[vdW-DF-C09] Mg5S2Se2Te (space group R3m): formation energy = -1.3 eV per atom